{"compound": "α-WB(110) surface", "system": "4.4 Å film", "method": "PET-OMat-S (machine-learned potential)", "surface energy [J/m²]": 2.32}
{"compound": "MnP-type PdSi(100) surface", "space_group": "Pnma", "system": "13.9 Å film", "method": "GGA-PBEsol", "surface energy [J/m²]": 1.82}